Compound, Symmetry, System, Method, Remark, Result
MgZr3N, "Cmcm, orthorhombic", "titanium-on-zirconium substitution (15-fold site), 1 out of 18", GGA-PBEsol, -, mean density of states in a window of roughly ±0.4 eV centred on E_F 0.668 states/eV per atom
BiSb2Te4, R-3m, "neutral Bi vacancy, 28-atom cell, from the pure elements", vdW-DF2, doubtful: it includes the strain energy of another functional's geometry, E_form -1.5 eV
LiAlP2S6, -, "lead-on-phosphorus substitution in a sheet, 1 out of 8", PBEsol+D3(BJ), doubtful: it includes the strain energy of another functional's geometry, substitution energy 3.4 eV
Pd25Ge9, "P-3, trigonal", "tin-on-germanium substitution (8-fold site), 1 out of 9", HSE06 hybrid DFT, -, mean density of states in a window of roughly ±0.4 eV centred on E_F 0.325 states/eV per atom